Within PET-OMat-S (machine-learned potential), Nb3Si4Zr (space group Pmm2) is found to have a lowest zone-centre optic mode frequency (negative when imaginary) of -71.74 cm⁻¹.

Within PBE, HgMgS2 (space group P3m1) (under uniaxial strain of +1% in the [0001] direction) is found to have a lowest zone-centre optic mode frequency (negative when imaginary) of 48.77 cm⁻¹.

LuMg2 (space group Fd-3m) was studied in PBEsol, where its lowest zone-centre optic mode frequency (negative when imaginary) equals 70.83 cm⁻¹.

cubic AsGa (under uniaxial strain of -4.5% in the [111] direction) was studied in GFN1-xTB (tight binding), where its lowest zone-centre optic mode frequency (negative when imaginary) equals 215.3 cm⁻¹.